Calculated properties

Calculations on a (110) film of PtAg (about 8 Å thick ({100} on the underlying cubic axes)) with rev-vdW-DF2 yield a work function φ of 5.18 eV.

With HSE06, we obtain for a (100)-oriented surface of Fe2Co5Ge (Pbam, #55) (film thickness 7.3 Å) (remark: doubtful: it includes the strain energy of another functional's geometry) a γ_surf of 1.84 J m⁻².

With SOGGA, we obtain for a substitutional Sc impurity at the Ga site in D03 Fe3Ga (25% Sc doping) a N(E) within ~0.4 eV of EF of 0.941 states/eV per atom, a spin polarisation of the electronic states near the Fermi level of -28.54 %, a net spin magnetic moment per cell of 23.92 μB and a maximum local spin moment of 2.400 μB.

With LDA, we obtain for TaCuAl6 (P4/mmm, #123) a N(E) within ~0.4 eV of EF of 0.502 states/eV per atom.

Calculations on a (100) film of VZnGa2 (about 9 Å thick, with Mo for the outermost V) with PBEsol yield a work function φ of 4.50 eV.

With PBEsol, we obtain for neutral Fe on the Pd site in Fe2PtPdNi4 (P4/mmm, #123) (32 atoms per supercell) a N(E) within ~0.4 eV of EF of 0.892 states/eV per atom, a spin polarisation of the electronic states near the Fermi level of -56.04 %, a net spin magnetic moment per cell of 39.93 μB and a maximum local spin moment of 3.011 μB.

Calculations on a (10-11) film of Fe3SnGe (about 8 Å thick (on the ordered crystal's own axes), with Ru for the outermost Fe) with r2SCAN yield a total magnetic moment per atom of 1.21 μB/atom.

With PBEsol, we obtain for a (101)-oriented surface of SrNi4Ga2 (I4/mcm, #140) (film thickness 10.5 Å) a N(E) within ~0.2 eV of EF of 0.747 states/eV per atom.